Calculated properties

[ωB97M-V//r2SCAN+rVV10] (001) SnF4, reaction Sn* + 4 F* + H2O(g) → Sn vacancy + SnF3(OH)(g) + HF(g) at a top Sn atom (originally bonded to 6 F), 1.65 nm² surface cell (remark: r2SCAN+rVV10 missed its lab check on which materials etch): energy of the overall reaction per atom removed = 4.49 eV
[RPBE//r2SCAN+rVV10] α-AlF3(11-20) surface, reaction Al* + 3 F* + C2H6(g) → Al vacancy + AlF2(C2H5)(g) + HF(g) at a top Al atom (originally bonded to 5 F), 1.39 nm² surface cell (remark: r2SCAN+rVV10 missed its lab check on which materials etch): energy of the overall reaction per atom removed = 3.98 eV